DFT results

SiH2I2 adsorbed on the clean Ru(0001) surface, coverage 0.99 per nm², reacted: split into Si (on Ru), 2 × H (on Ru) and 2 × I (on Ru), 2 Si-H and 2 I-Si bonds opened by vdW-DF2 => shortest Si_ads–Ru_surf bond distance 2.36 Å
SiHI on CsCl-structured RuSi(110), mixed Ru/Si termination by rev-vdW-DF2 => smallest bond length between Si of the adsorbate and Ru of the surface 2.43 Å, shortest adsorbate-surface Si-Si bond length 2.87 Å, d(Si–H) in the adsorbate 1.50 Å, d(Si–I) in the adsorbate 2.52 Å